Ba2SrV2O8 [R-3m] by r2SCAN => V/N 15.4 Å³/atom
orthorhombic La3SiO2N3 [Fmm2] by r2SCAN => bulk modulus K 143 GPa